Computed values

HISS gives Cu_Zr in monoclinic zirconium oxide (net spin moment: 3 μB for charge +2, 2 μB for charge +1) (remark: the same atoms are lower as another defect; the spin is unsure; from an extrapolated curve; such values missed their lab check) an E_rel (q = +2, from the q = +1 geometry) of 1.33 eV and a Huang–Rhys S of the final charge state +2 after a vertical transition at the geometry of charge state +1 of 34.
r2SCAN+rVV10 predicts that antipolar orthorhombic (Pbca) Hf0.5Zr0.5O2 with Sc on 3.12% of the cation sites and F on 1.56% of the anion sites (stress-free, one quasi-random Zr16Hf15ScO63F cell) has an effective coordination number (ECN) of O of 3.5, an average first-shell bond length of O of 2.138 angstrom, an effective coordination number (ECN) of F of 2.9 and an average first-shell bond length of F of 2.216 angstrom.
one-shot HSE06 on r2SCAN+rVV10 orbitals and geometries predicts that an unsupported slab model of β-Ga2O3(-201) built from 6 cation layers of the C2/m crystal (Miller-indexed on a 12.2 × 3.0 × 5.8 Å cell, 2×1 surface supercell, 1 × (1 O → 2 Cl) on each face per 45 Å² cell) (remark: this method missed its lab check; the k-mesh can miss a band edge) has a bulk-referenced ionization potential (average of the two surfaces) of 9.79 eV.
DD-r2SCAN gives the B_Si–Al_Si pair in zircon-type hafnium(IV) silicate (lowest-energy configuration for each charge state) (remark: the pair may not be bound; not checked against measurements) a lowest eigenvalue of the elastic dipole tensor in charge state -2, with the Fermi level at the VBM (positive for lattice expansion) of -1.9 eV, an intermediate principal value of the force dipole tensor (elastic dipole, positive for dilation of the crystal) in the -2 charge state, E_F at the valence band top of -1.6 eV and a largest principal value of the elastic dipole tensor in charge state -2 with the Fermi level at the VBM (positive for lattice expansion) of 1.5 eV.
LAK on r2SCAN geometries gives an O atom (bonded to 1 In and 3 Ga; 2.75 Å from the defect) at interstitial H (charge -1; as H on metal; nearest metals Ga at 1.5 Å, Ga at 2.7 Å, Ga at 2.8 Å, Ga at 2.9 Å and Ga at 3.1 Å) in amorphous In-Ga-O with In:Ga = 1:5 (remark: such values missed their lab check; a learned potential made the glass; usually not the lowest form at this charge) a ¹⁷O quadrupolar coupling constant C_Q of 2.74 MHz.
r2SCAN molecular dynamics predicts that one impact of a neutral 25 eV Ar atom on rearranged form of amorphous Al2O3 with F (incident along the normal, on a line that passes 0.41 Å from Al 1.6 Å below the top and 1.94 Å from O 0.8 Å below the top, slab at 0 K, at the moment of the greatest force on the projectile) (remark: one trajectory, not a mean; a learned potential made the glass) has a force F exerted on the projectile of 41.9 eV/Å, an internuclear distance between the projectile and the closest Al atom of 1.54 angstrom, a projectile position along the inward surface normal, with the highest host atom as zero of 0.22 angstrom and a projectile kinetic energy E_k of 7.70 eV.
r2SCAN meta-GGA gives V_Ge near the interface of SiO2 on a strain-relaxed Si0.25Ge0.75(001) substrate (4.7 Å into Si0.25Ge0.75 from interface 2, local environment 3 Ge + 1 Si) (remark: one site in one model; one charge is only metastable; includes a wider rearrangement of the stack; not converged with the cell's size; a broken-symmetry spin state; the same calculation in HSE06 missed its lab check) a trap energy E_T − E_V for the -2/-3 transition, with respect to the Si0.25Ge0.75 valence band of 0.65 eV.
PBEsol on rescaled r2SCAN geometries predicts that F trapped at a vacancy in Pd in Fm-3m (vacancies in equilibrium, under 1 bar of F2, if no compound forms) (remark: not checked against measurements; run without spin, though r2SCAN would give the crystal moments) has a log₁₀ c_eq (dissolved F atoms per host atom, T = 100 °C) of -7.3, a log₁₀ c_eq (dissolved F atoms per host atom, T = 400 °C) of -4.9 and a log₁₀ c_eq (dissolved F atoms per host atom, T = 800 °C) of -3.6.
HSE06 hybrid DFT predicts that the Ti_Al–O_N pair in 2H-aluminium nitride (charge -1, spin 3/2, about C1 symmetry, nucleus: Al with 3 N at 1.90 to 1.95 Å and 1 O at 1.91 Å, 2.85 Å from the atom with the most spin) (remark: the isotropic part lacks core polarization) has a smallest-magnitude principal value of the ²⁷Al hyperfine tensor of 37.0 MHz, a ²⁷Al principal hyperfine constant A_ii (middle in magnitude) of 37.2 MHz and a principal ²⁷Al hyperfine coupling of largest magnitude of 54.1 MHz.
r2SCAN+rVV10 gives the reaction Ga-O + H2O → Ga-OH + H-O of one molecule with one Ga-O bond in amorphous phase of InGaZnO4 (at one 2.13 Å bond picked for a low transition state, with the attacked Ga bonded to 5 O, and the leaving O to 2 Zn, 1 In and 1 Ga at angles of 93°, 121° and 129° to the bond, in the product) (remark: a learned potential made the glass; other bonds change too; the molecule falls apart with no barrier) a Bader charge on the attacked Ga atom of 1.92 e, a Bader charge on the leaving O atom of -1.29 e, a QTAIM charge of the molecule's O atom of -1.32 e and a QTAIM charge of the transferred H atom of 0.65 e.
r2SCAN meta-GGA gives Vac_O in alpha-quartz germanium oxide in P3_121, trigonal (net spin moment: 0 μB for charge +2, 1 μB for charge +1) (remark: one charge is never the lowest (negative U); one vibration describes it poorly; such barriers missed their lab check, and real ones can be far lower) a classical barrier for hole capture at charge state +1 (configuration-coordinate diagram) of 0.01 eV.
optB86b-vdW gives a 5-layer stack of H-MoTe2 in AbA BcB AbA BcB CaC stacking (sites lettered from the bottom, anions in capitals) (remark: not checked against measurements) a lattice constant (fixed at the monolayer value) of 3.518 angstrom, an electrostatic potential difference (vacuum above minus vacuum below) of -114.1 mV and a perpendicular 2D polarization P_⊥ (positive from bottom to top) of -1.01 pC/m.